Calculated properties

Compound & Space group & Case & Method & Remark & ΔE_f [eV] \\
\hline
TaN & P6̄2m, hexagonal & neutral interstitial oxygen, N-rich environment, 36 atoms per supercell & GGA-PBE & - & -2.03 \\
Sn₂RbKO₃ & R3̄m, rhombohedral & neutral tin monovacancy, 28-atom cell, chemical potentials of the pure elements & MACE-MPA-0+D3(BJ) (machine-learned potential) & - & 2.91 \\
Mo₃WS₃Se₅ & P3m1, trigonal & neutral tungsten self-interstitial, 36-atom cell, chemical potentials of the pure elements & r²SCAN+rVV10 & doubtful: it includes the strain energy of another functional's geometry & 4.71 \\
MoW₂S₆ & - & neutral molybdenum antisite on the sulfur site (next to 2 Mo and 1 W) in a sheet, 27-atom cell, chemical potentials of the pure elements & r2SCAN meta-GGA & - & 5.43 \\
GaAl4P5 & Cm & neutral Ga-on-Al antisite (site 3 of 4), 30-atom cell, from the pure elements & GGA-PBE & doubtful & 0.43 \\
ScGaAl2P4 & P4/mmm & neutral Ga vacancy, under +3% of biaxial strain in the (001) plane, 32-atom cell, from the pure elements & r2SCAN meta-GGA & - & 2.24 \\
KCsF₂ & P4/mmm, tetragonal & neutral potassium monovacancy, 32-atom cell, chemical potentials of the pure elements & vdW-DF2 & doubtful: it includes the strain energy of another functional's geometry & 5.45 \\
CdZn4O5 & Cm & neutral O vacancy (site 4 of 5), 30-atom cell, from the pure elements & MACE-MPA-0 (machine-learned potential) & - & 4.32 \\
MoTe2 & P21/m & neutral Mo vacancy (site 1 of 2), 24-atom cell, Mo-rich & PET-OMat-S (machine-learned potential) & doubtful: it includes the strain energy of another functional's geometry & 2.15 \\
AlInO3 & R3c & neutral H interstitial, 40-atom cell, from the pure elements & GGA-PBE & - & 1.86 \\
Sn₂Si₃C₄Ge & Cm, monoclinic & neutral germanium antisite on the carbon site (site 3 of 4), 30-atom cell, chemical potentials of the pure elements & GGA-PBEsol & - & 0.02 \\
InScN₂ & R3̄m, rhombohedral & neutral nitrogen monovacancy (next to 3 In and 3 Sc), 32-atom cell, chemical potentials of the pure elements & r2SCAN meta-GGA & - & 2.90 \\
TaBiBa₂O₆ & Pm, monoclinic & neutral interstitial hydrogen, 30-atom cell, chemical potentials of the pure elements & rev-vdW-DF2 & doubtful: it includes the strain energy of another functional's geometry & 1.50 \\
Sn₂TiSe₆ & P3̄m1, trigonal & neutral tin antisite on the titanium site, 36-atom cell, chemical potentials of the pure elements & PET-OMat-S+D3(BJ) (machine-learned potential) & - & 2.10 \\
TiRu2Al & P4/mmm & neutral Ru vacancy, 32-atom cell, from the pure elements & optB88-vdW & doubtful: it includes the strain energy of another functional's geometry & 2.06 \\
Sn₂HfS₄Se₂ & P3m1, trigonal & neutral selenium monovacancy (next to 3 Sn), 36-atom cell, chemical potentials of the pure elements & PET-OMat-S (machine-learned potential) & doubtful: it includes the strain energy of another functional's geometry & 1.04 \\